formula & method & remark & calculated electronic band gap ignoring tail states [eV] \\
\hline
amorphous As24Ge24Se52 & HSE06 & a learned potential made the glass & 2.12 \\
amorphous Ge30Te70 & HSE06 & a learned potential made the glass & 1.17 \\